Calculated properties

Tc2H [P-31m, no. 162] was studied in time-dependent LDA, where its energy of the dominant peak in the electron energy-loss spectrum from time-dependent DFT equals 28.8 eV.
AlReW7Si3 [C2, no. 5] was studied in time-dependent r²SCAN, where its energy of the dominant peak in the electron energy-loss spectrum from time-dependent DFT equals 23.9 eV.
ordered Cs0.5Li0.5Cl [P4/nmm, no. 129] was studied in time-dependent LDA, where its energy of the dominant peak in the electron energy-loss spectrum from time-dependent DFT equals 21.3 eV.
IrVSi [Pnma, no. 62] was studied in time-dependent r²SCAN, where its energy of the dominant peak in the electron energy-loss spectrum from time-dependent DFT equals 23.3 eV.
Within time-dependent LDA, Cs2CrCl6 [I4/mmm] is found to have an energy of the dominant peak in the electron energy-loss spectrum from time-dependent DFT of 22.9 eV.
Al3WB8 [R-3m, no. 166] was studied in time-dependent r²SCAN, where its energy of the dominant peak in the electron energy-loss spectrum from time-dependent DFT equals 23.2 eV.
Within time-dependent LDA, MgOsB4 [Cmmm] is found to have an energy of the dominant peak in the electron energy-loss spectrum from time-dependent DFT of 22.5 eV.
VMoPt [P4/mmm] was studied in time-dependent LDA, where its energy of the dominant peak in the electron energy-loss spectrum from time-dependent DFT equals 25.7 eV.
ordered Hf0.5Ti0.5N [R-3m, no. 166] was studied in time-dependent LDA, where its energy of the dominant peak in the electron energy-loss spectrum from time-dependent DFT equals 23.6 eV.
Within time-dependent LDA, AcHS [P4/nmm, no. 129] is found to have an energy of the dominant peak in the electron energy-loss spectrum from time-dependent DFT of 25.4 eV.
Within time-dependent LDA, Zr4C3H [R-3m] is found to have an energy of the dominant peak in the electron energy-loss spectrum from time-dependent DFT of 20.0 eV.
Tc5Si3 [I4/mcm, no. 140] was studied in time-dependent r²SCAN, where its energy of the dominant peak in the electron energy-loss spectrum from time-dependent DFT equals 24.6 eV.
Within time-dependent LDA, AlLiRb2Cl6 [Fm-3m, no. 225] is found to have an energy of the dominant peak in the electron energy-loss spectrum from time-dependent DFT of 22.9 eV.
Within time-dependent LDA, OsNaCl6 [R-3, no. 148] is found to have an energy of the dominant peak in the electron energy-loss spectrum from time-dependent DFT of 22.4 eV.
LiBeAs [P4/nmm] was studied in time-dependent LDA, where its energy of the dominant peak in the electron energy-loss spectrum from time-dependent DFT equals 16.5 eV.
Within time-dependent r²SCAN, C2H [P-3m1, no. 164] is found to have an energy of the dominant peak in the electron energy-loss spectrum from time-dependent DFT of 28.6 eV.
Within time-dependent LDA, AlBeTc3Si4 [Imm2, no. 44] is found to have an energy of the dominant peak in the electron energy-loss spectrum from time-dependent DFT of 21.7 eV.
Within time-dependent LDA, RhOs2 [Cmcm, no. 63] is found to have an energy of the dominant peak in the electron energy-loss spectrum from time-dependent DFT of 32.1 eV.
Within time-dependent LDA, MnScB4 [Cmmm, no. 65] is found to have an energy of the dominant peak in the electron energy-loss spectrum from time-dependent DFT of 22.7 eV.
Within time-dependent LDA, RbAlS2 [C2/c] is found to have an energy of the dominant peak in the electron energy-loss spectrum from time-dependent DFT of 18.5 eV.
Cs2LiFeCl6 [Fm-3m] was studied in time-dependent LDA, where its energy of the dominant peak in the electron energy-loss spectrum from time-dependent DFT equals 22.5 eV.
Within time-dependent LDA, Mo7V [Im-3m, no. 229] is found to have an energy of the dominant peak in the electron energy-loss spectrum from time-dependent DFT of 24.6 eV.
Within time-dependent r²SCAN, Os7Tc2C [P-6m2, no. 187] is found to have an energy of the dominant peak in the electron energy-loss spectrum from time-dependent DFT of 31.0 eV.
Ba2N [P-31m, no. 162] was studied in time-dependent LDA, where its energy of the dominant peak in the electron energy-loss spectrum from time-dependent DFT equals 26.0 eV.
TcRe4 [Cmcm, no. 63] was studied in time-dependent LDA, where its energy of the dominant peak in the electron energy-loss spectrum from time-dependent DFT equals 28.4 eV.
ULiCl6 [R-3, no. 148] was studied in time-dependent LDA, where its energy of the dominant peak in the electron energy-loss spectrum from time-dependent DFT equals 23.1 eV.
Within time-dependent LDA, PaEuS4 [I4_1/amd, no. 141] is found to have an energy of the dominant peak in the electron energy-loss spectrum from time-dependent DFT of 19.1 eV.
LiP3S2 [P2_1/m, no. 11] was studied in time-dependent LDA, where its energy of the dominant peak in the electron energy-loss spectrum from time-dependent DFT equals 18.8 eV.
Rh9MoV2 [R3m, no. 160] was studied in time-dependent LDA, where its energy of the dominant peak in the electron energy-loss spectrum from time-dependent DFT equals 29.6 eV.
Within time-dependent LDA, Mo2C [P-31m, no. 162] is found to have an energy of the dominant peak in the electron energy-loss spectrum from time-dependent DFT of 25.5 eV.
Os2BeB [P-6m2] was studied in time-dependent LDA, where its energy of the dominant peak in the electron energy-loss spectrum from time-dependent DFT equals 27.9 eV.
Cs2LiRhCl6 [Fm-3m] was studied in time-dependent LDA, where its energy of the dominant peak in the electron energy-loss spectrum from time-dependent DFT equals 23.2 eV.